Computed values

[HSE] Ca3C3Cl2 (space group Cmcm), scandium dopant on a calcium site (ScCa) (8-fold site), substituted fraction x = 1/12: calculated energy gap between occupied and unoccupied states = 0.976 eV, total magnetic moment per cell = 1 μB, largest local magnetic moment (spin contribution) = 0.337 μB
[GGA-PBEsol] FeSi2 (space group P4/mmm), Ni substituting for Si, 1 in 16: average DOS within approximately ±0.4 eV of the Fermi level = 0.399 states/eV per atom